DFT results

Rb2FeCrF6 [I4/mmm]; r2SCAN+U shifted to the HSE06 gap; RI at 589 nm (polarization ⊥ c): 1.51; refractive index along the c axis at 589 nm: 1.53
orthorhombic ordered Hf0.5Zr0.5Pd [Pmc2_1]; DFT-r2SCAN; imaginary part of the interband dielectric function at 0.5 eV: 70; imaginary part of the interband dielectric function at 0.75 eV: 44; imaginary part of the interband dielectric function at 1 eV: 35; imaginary part of the interband dielectric function at 1.25 eV: 29; imaginary part of the interband dielectric function at 1.5 eV: 26; imaginary part of the interband dielectric function at 2 eV: 19
tetragonal SrNiIrP2 [I-4m2]; DFT-r2SCAN; Ni 3d PDOS per atom integrated over occupied states: 8.9; Ni 3d-band center vs. E_F (occupied states): -2.53 eV; Ir 5d PDOS per atom integrated over occupied states: 8.0; Ir 5d-band center vs. E_F (occupied states): -4.17 eV; P 3p PDOS per atom integrated over occupied states: 3.9; P 3p-band center vs. E_F (occupied states): -4.71 eV
orthorhombic BaNi2In5 [Immm]; DFT-r2SCAN; volume per atom: 22.9 A^3/atom
Sm2Si2O7 [P21/c]; DFT-r2SCAN (remark: 4f levels left out); E_above_hull: 0.0 meV/atom; density: 5.89 g/cm^3 [experimental value: density = 5.23 g/cm³ (type G (pseudo-orthorhombic, P21/n), powder, X-ray density)]
Sr3Y3MgTe8 [R-3m]; r2SCAN+rVV10; shortest Mg–Te distance: 3.05 Å; shortest Y–Te distance: 3.08 Å; shortest Sr–Te distance: 3.26 Å
monoclinic Ag7Ga3 [C2/m]; DFT-r2SCAN; 400–700 nm absorption cross section per volume of a sphere in water in the small-particle limit: 16 μm²/μm³; 700–1350 nm absorption cross section per volume of a sphere in water in the small-particle limit: 2.0 μm²/μm³
cubic Mn6Ni16As7 [Fm-3m]; r2SCAN + SOC; μ_orb of Mn (spins ∥ a): 0.007 Bohr magnetons
monoclinic Hf8C3N2 [C2/m]; DFT-r2SCAN; unscreened Drude plasma energy: 3.04 eV; lowest unscreened intraband plasma energy over electric-field directions: 2.62 eV; absorptance averaged over the solar spectrum in the opaque limit: 48 %; fraction of daylight transmitted by a 10-nm-thick film: 27 %; mean interband ε″ (800–2500 nm): 27
orthorhombic Sc5Si2Bi2 [Cmce]; DFT-r2SCAN (remark: metallic, and in good metals electrons carry most of the heat); Pugh's ratio B/G: 1.63; longitudinal acoustic velocity: 4.80 km s⁻¹; transverse sound velocity: 2.79 km s⁻¹; mean acoustic wave velocity: 3.09 km s⁻¹; θ_Debye: 327 K; minimum phonon thermal conductivity: 0.73 W/mK
orthorhombic YMgSi2 [Pnma]; DFT-r2SCAN; imaginary part of the interband dielectric function at 0.5 eV: 36; imaginary part of the interband dielectric function at 0.75 eV: 37; imaginary part of the interband dielectric function at 1 eV: 33; imaginary part of the interband dielectric function at 1.25 eV: 27; imaginary part of the interband dielectric function at 1.5 eV: 23; imaginary part of the interband dielectric function at 2 eV: 20
tetragonal CaIn2Ge [P4/mmm]; DFT-r2SCAN; formation energy per atom: -0.34 eV per atom
orthorhombic Ni2CuSn [Pmmn]; DFT-r2SCAN; 400–700 nm absorption cross section per volume of a sphere in water in the small-particle limit: 22 μm²/μm³; 700–1350 nm absorption cross section per volume of a sphere in water in the small-particle limit: 7.2 μm²/μm³
tetragonal Hf2Co2In [P4/mbm]; DFT-r2SCAN; total magnetic moment per atom: 0.00 μB per atom
cubic Ta3Fe [Pm-3n]; DFT-r2SCAN; Ta 5d PDOS per atom integrated over occupied states: 4.1; Ta 5d-band center vs. E_F (occupied states): -2.11 eV; Fe 3d PDOS per atom integrated over occupied states: 6.7; Fe 3d-band center vs. E_F (occupied states): -2.31 eV
rhombohedral MgPt6Ga8 [R-3]; DFT-r2SCAN; volume per atom: 16.5 A^3/atom